Task: estimate the r2SCAN result for tetragonal Na3Cl2Br (space group I4/mmm).
Answer: lattice constant a 4.042 Å and unit cell dimension c 17.08 Å